Calculations on orthorhombic ordered Cd0.25Zn0.75Se (Amm2) with r2SCAN yield a rms displacement along one axis (Zn, 0 K) of 4.9 pm, a rms displacement along one axis (Zn, 300 K) of 11.7 pm, a rms displacement along one axis (Se, 0 K) of 4.3 pm, a rms displacement along one axis (Se, 300 K) of 10.3 pm, a rms displacement along one axis (Cd, 0 K) of 4.6 pm and a rms displacement along one axis (Cd, 300 K) of 12.9 pm.
Calculations on monoclinic NdSBr (P21/c) with r2SCAN+rVV10 yield a rms displacement at 298 K (Br, a) of 0.121 Å, a rms displacement at 298 K (Br, b) of 0.128 Å and a rms displacement at 298 K (Br, c) of 0.149 Å.
Calculations on conduction electrons in monoclinic tin sesquioxide (Sn2O3) (C2/m) with r2SCAN with spin–orbit coupling yield a highest power factor over relaxation time (300 K) of 7.6 ×10¹⁰ W/(m K² s), a highest power factor over relaxation time (600 K) of 22 ×10¹⁰ W/(m K² s) and a highest power factor over relaxation time (900 K) of 39 ×10¹⁰ W/(m K² s).
Calculations on orthorhombic CaLaCuSe2S (Cmcm) with r2SCAN yield a nearest neighbours (Cu–S) of 2.42 Å, a nearest neighbours (Cu–Se) of 2.45 Å, a nearest neighbours (Ca–S) of 2.93 Å and a nearest neighbours (La–S) of 2.93 Å.